DFT results

Q: What does GGA-PBEsol give for WIr3O8 (space group C2/m) (+0.75% biaxial strain in the (100) plane)?
A: The lattice constant a is 9.022 angstrom, the cell parameter along the b axis is 6.318 angstrom, the unit-cell parameter c is 4.552 angstrom, the crystallographic density D_x is 11.37 g/cc, the average distance from each atom to its closest neighbor is 1.962 angstrom and the shortest bond length from O to its first coordination sphere is 1.950 angstrom.